DFT results

α-WB (I41/amd)
functional: vdW-DF2
energy of formation: -0.16 eV per atom
experiment: formation enthalpy = -71.1 kJ/mol (tetragonal, 298 K)

rock-salt strontium oxide
functional: PBEsol, Reuss's bound at 300 K, on the crystal relaxed again in that
bulk modulus: 89 GPa
experiment: bulk modulus = 86.7 GPa (rocksalt)